According to r2SCAN+rVV10, MoMn$_3$Ge$_2$C$_2$ (P3m1, no. 156) has a ΔE$_f$ of -0.11 eV per atom.
According to DFT (PBEsol), YCuP$_2$ (I$\bar{4}$m2, no. 119) has a lowest ω$_{opt}$(Γ) (< 0 if imaginary) of 57.43 1/cm, an ab-plane electron-phonon resistivity at room temperature of 64.45 μΩ-cm, a c-axis electron-phonon resistivity at room temperature of 72.48 μΩ-cm, a total EPC strength λ of 0.685 and an electronic mean free path at room temperature of 4.156 nm.
According to r2SCAN+D3(BJ), InHBr2 (P63/mmc) has a lowest ω$_{opt}$(Γ) (< 0 if imaginary) of 14.88 1/cm.
At the DFT (r2SCAN) level, delta-Al$_3$Ni$_2$ (P$\bar{3}$m1, no. 164) (-1% uniaxial deformation along [11$\bar{2}$0]) shows a near-Fermi-level density of states (DOS, window half-width ≈ 0.2 eV) of 0.233 states/eV per atom, an energy relative to the unstrained structure of 0.985 meV per atom and an applied uniaxial stress (σ > 0 for tension) of -2.360 GPa.
According to DFT (r2SCAN), PrIrPt (Imma, no. 74) (-3% uniaxial deformation along [100]) has a near-Fermi-level density of states (DOS, window half-width ≈ 0.2 eV) of 0.862 states/eV per atom, a spin polarization P close to the Fermi level of 33.14 %, a largest local spin magnetic moment μ$_{spin}$ of 1.986 Bohr magnetons, an energy relative to the unstrained structure of 11.33 meV per atom and an applied uniaxial stress (σ > 0 for tension) of -6.631 GPa.
According to DFT (PBEsol), Na$_3$BiSe$_4$ (I$\bar{4}$2m, no. 121) has a ΔE$_f$ of -0.53 eV per atom.
At the HSE03 level, AgCuHfSe$_3$ (Cmcm, no. 63) (at the lattice parameters of InCuHfSe$_3$) shows a calculated electronic band gap of 0.62 eV.
According to GFN1-xTB (tight binding), Si$_7$C (P$\bar{4}$m2, no. 115) (biaxial ε$_∥$ = -1.6%, (110) plane) has a mean atomic volume of 18.5 Å^3/atom.
According to DFT (PBEsol), HgF$_2$ (Pnma, no. 62) (remark: doubtful) has an average ε$_∞$ of 4.455 and an isotropically averaged refractive index n(λ → ∞) of 2.111.
According to DFT (PBEsol), TiSi$_2$C$_3$ (P6$_3$mc, no. 186) (+2% uniaxial deformation along [0001]) has a lowest ω$_{opt}$(Γ) (< 0 if imaginary) of 44.24 1/cm, an average κ$_L$ at room temperature of 112.2 W m⁻¹ K⁻¹, a κ$_L$ perpendicular to c at room temperature of 145.5 W m⁻¹ K⁻¹, a c-axis κ$_{lat}$ at room temperature of 45.55 W m⁻¹ K⁻¹ and a directionally averaged lattice thermal conductivity at room temperature without isotope scattering of 125.0 W m⁻¹ K⁻¹.
At the SCAN level, LiTaPtZn (F$\bar{4}$3m, no. 216) shows a mean atomic volume of 14.0 Å^3/atom.
At the PET-OMat-S (machine-learned potential) level, Hf$_8$Fe$_3$Ni (P422, no. 89) shows a mean atomic volume of 18.2 Å^3/atom.
According to SevenNet-0 (machine-learned potential), tetragonal TiBaN2 (#129) has a C44 of 34.05 GPa, a Poisson's ratio (Voigt–Reuss–Hill average) of 0.301, a polycrystalline longitudinal sound velocity of 5.291 km/s, a S-wave velocity of the polycrystalline material of 2.821 km/s and a Θ$_D$ (elastic) of 370.5 K.
According to PBEsol+SOC, ZrAgZn$_2$ (Fm$\bar{3}$m, no. 225) has a near-Fermi-level density of states (DOS, window half-width ≈ 0.2 eV) of 0.454 states/eV per atom, a ⟨v$_F$⟩ of 5.039 10⁵ m/s, a polycrystalline shear modulus in the Voigt-Reuss-Hill approximation of 45.50 GPa, an isotropic Young's modulus in the Voigt–Reuss–Hill (VRH) scheme of 121.2 GPa, a C11 of 158.7 GPa and a C12 of 100.8 GPa.
At the DFT-LDA level, tetragonal Ga2MoVHf2 (#115) shows a near-Fermi-level density of states (DOS, window half-width ≈ 0.2 eV) of 0.573 states/eV per atom.
According to DFT (r2SCAN), HfOSe (P4/nmm, no. 129) (remark: without LO-TO splitting) has a highest optical phonon frequency at Γ of 563 1/cm.